| Compound | Symmetry | System | Method | Remark | Result |
|---|---|---|---|---|---|
| gas-phase dissociative ionization e⁻ + BMe2(NH2) → BMe(NH2) + CH3⁺ + 2 e⁻ | - | - | CCSD(T)//ωB97X-D3(BJ) | not checked against measurements | thermochemical onset at 0 K 14.22 eV |
| a (001) superlattice of rutile TiO2 and HfO2 | - | 2 and 2 cation planes in turn, stress-free, space group I-4, the ideal rutile cell's axes a ≤ b | PBEsol | the same calculation in PBEsol on the r2SCAN+rVV10 structure missed its lab check; functionals give different space groups | ion-clamped dielectric constant in the a direction 5.74; ε∞ (E ∥ b) 5.74; c-axis electronic dielectric constant 6.53 |
| bare Cu(111) surface | - | tetrakis(dimethylamido)hafnium adsorbed on a full inhibitor layer of methanesulfonic acid (bound by MeSO3H → CH3SO3* + ½ H2; 5.4 per nm²), 1.48 nm² surface unit cell, gas-phase pressure of 10 Pa | transition-state theory on rev-vdW-DF2//r2SCAN+rVV10 | not checked against measurements; the reference layer relaxed to a lower form; with estimated vibrations | log10(equilibrium coverage) of the molecularly adsorbed species at 250 °C, as a fraction of sites and with reactions neglected -10.9 |
| melt-quenched amorphous InGaZnO4 (quench rate 3 K/ps) | - | Ga atom (bonded to 4 O; 3.84 Å from the defect) at an O vacancy holding one H (charge +1; as H on metal; the missing O was bonded to 1 In, 1 Ga and 2 Zn; nearest metals Zn at 1.8 Å, In at 2.2 Å, Zn at 2.3 Å, Zn at 3.0 Å and Ga at 3.1 Å) | r2SCAN | not checked against measurements; a learned potential made the glass; without the cell's charged background, about 0.2 eV higher per unit of positive charge; with the core hole its sign may differ | Ga 1s XPS binding energy shift (initial-state approximation) referenced to the mean of all Ga sites in the defect-free film -0.43 eV; Ga 1s binding energy shift without final-state effects, relative to the same atom in the absence of the defect -0.10 eV |
| (-111)-oriented monoclinic HfO2 after surface hydroxylation (2.3 × 10¹⁴ terminal and 2.3 × 10¹⁴ bridging OH groups/cm²) | - | C atom (in C4H11HfN2; bonded to 2 H, N and Hf) of the adsorbed product of the step O-Hf(NMe2)3* → O-Hf(NMe2)(NMeCH2)* + HNMe2 (earlier: Hf(NMe2)4 binds at O-H and loses NMe2 as HNMe2), adsorbed at a surface density of 0.76 × 10¹⁴ per cm² | PBEsol ΔSCF on r2SCAN+rVV10 geometries | not checked against measurements; the product may have lower forms | C 1s core-electron binding energy shift (ΔCEBE) relative to C coordinated by 3 H and one N in the free TDMAH molecule -2.29 eV |
| diamond (carbon) | - | point defect v_{C}, charge -2, spin 1, about C3v symmetry, nucleus: C with 4 C at 1.54 to 1.55 Å, 2.45 Å from the atom with the most spin, mean of 6 alike | r2SCAN on HSE06 geometries | in a test radical the isotropic part was over 25% off the all-electron value | ¹³C Fermi contact term a 16.3 MHz; dipolar part of the ¹³C hyperfine interaction, (A∥ − A_iso)/2 1.96 MHz |
| tungsten silicide | #139 | free-standing (101) nanofilm (thickness 1.19 nm), 12 atomic planes, both surfaces ending in Si 0.99 Å above the adjacent W plane as cut | r2SCAN | not checked against measurements | energy per atom relative to the bulk crystal at 0 K 0.321 eV per atom; surface excess energy based on nominal area at 0 K 2.28 J/m^2 |
| CH3CCH2 adspecies on the Al termination of RuAl(100) | - | - | r2SCAN+rVV10//rev-vdW-DF2 | the same calculation in rev-vdW-DF2 missed its lab check | formation energy with CH4(g) and H2(g) as reference states 3.08 eV |
| tetragonal (P42/nmc) Hf0.5Zr0.5O2 co-doped with 6.25 at.% Y and 6.25 at.% Ta (cation basis) | - | σ = 0, single SQS configuration, Hf14Zr14Y2Ta2O64 | r2SCAN+rVV10 | - | mass density 8.266 g/cc; effective polar phonon frequency 188 cm-1 |
| ordered In0.75Al0.25As | #215 | point defect N_{i}, alloy with ordered site occupancies | r2SCAN+rVV10 with HSE06 band edges + a polaron self-interaction correction | a lower state may be missing; spin-orbit coupling matters here, and is left out; may be too deep; a charge may not be stable | transition level ε(-1/0) measured from the VBM 0.99 eV; transition level ε(-1/0) measured down from the CBM 0.04 eV |
| In-Ga-Zn oxide (amorphous, 1:3:2 metal atomic ratio) | - | O atom (bonded to 2 Ga and 1 Zn; 3.70 Å from the defect) at interstitial H (charge -1; as a hydroxyl; nearest metals Zn at 2.5 Å, In at 2.7 Å, Ga at 2.8 Å, In at 2.8 Å and In at 3.0 Å) | LAK on r2SCAN geometries | such values missed their lab check; a learned potential made the glass; metals trap two of the electrons, and in HSE06 such forms are almost never as stable as charge +1; includes a lasting rearrangement of the glass | NQCC C_Q for ¹⁷O 4.96 MHz |
| Si-Si scission by H2F3⁻(aq) (Si model cluster: SiH(SiH3)2-SiH3) | - | 3 additional explicit waters, etchant concentration 1 mol/L, direct mechanism with no adduct formation, alternative to the lowest-energy path located | PBE0-D3(BJ)/SMD//B3LYP-D4 | this method missed its lab check | Gibbs free energy barrier at 25 °C (largest rise from the reactants or any preceding minimum) 121.4 kJ/mol |
| the reaction Nb(CH3O)5(g) + 2/3 Si3H8(g) → NbSi2(s) + 5 CO(g) + 61/6 H2(g) | - | - | optB88-vdW//rev-vdW-DF2 | this method missed its lab check, putting depositions too far uphill | E_elec(products) − E_elec(reactants) 9.39 eV; Gibbs reaction energy at 200 °C, all gases at 1 bar each -0.59 eV; Gibbs reaction energy at 300 °C, all gases at 1 bar each -2.26 eV; Gibbs reaction energy at 400 °C, all gases at 1 bar each -3.94 eV |
| reaction of HF(aq) with the low-k SiOCH model cluster Si(OH)2F-CH3 that cleaves the Si–C bond | - | 3 extra explicit H2O, [etchant] = 1 M, associative pathway | r2SCAN-D4/SMD//B3LYP-D4 | this method missed its lab check; the change with temperature is unreliable | log10 of the per-bond transition state theory rate in s⁻¹ at 80 °C in 1 M etchant -8.4 |
| α-gallium mononitride | - | (P_{N}–Ga_{i}) defect complex, defect charge of +3 | r2SCAN | such values missed their lab check | initial-state chemical shift of the N 1s binding energy with respect to the defect-free host, averaged over 2 atoms located 2.4 Å from the center of the defect 1.94 eV; initial-state chemical shift of the N 1s binding energy with respect to the defect-free host, averaged over 2 atoms located 2.7 Å from the center of the defect 1.52 eV; initial-state N 1s BE shift vs. pristine bulk (one atom, 3.1 Å from defect center) 1.98 eV; initial-state N 1s BE shift vs. pristine bulk (one atom, 4.5 Å from defect center) 0.89 eV |
| abstraction MoCl5(g) + H(g) → MoCl4(g) + HCl(g) | - | - | CCSD(T)//ωB97X-D3(BJ) | the same calculation in ωB97M-V missed its lab check on activation energies; its basis overbinds saddles with such heavy atoms, so the barrier is probably too low | enthalpy of activation at 298 K (triplet pathway, from separated reactants) 0.2 kJ/mol |